{"compound": "cubic yttrium sesquioxide", "system": "O_i–Al_Y pair, charge +2, C1 symmetry", "method": "RPBE at r²SCAN's lattice", "⟨d(O–O)⟩ over 2 O neighbors of the defect O [angstrom]": 1.477, "⟨d(Al–O)⟩ over 3 O neighbors of the defect Al [angstrom]": 1.873}